crystal & space group & measured & method & shear modulus [GPa] & Young's modulus (Y) [GPa] \\
\hline
UB6O12 & Pc & - & r2SCAN meta-GGA & 22 & 56 \\
UGdLaO6 & P21/m & - & r2SCAN meta-GGA & 68 & 180 \\
fcc aluminum & - & shear modulus 26 GPa (fcc), Young's modulus 68 GPa & r2SCAN meta-GGA & 42 & 110 \\
CuPt2CsSi & I-4m2 & - & r2SCAN meta-GGA & 9 & 25 \\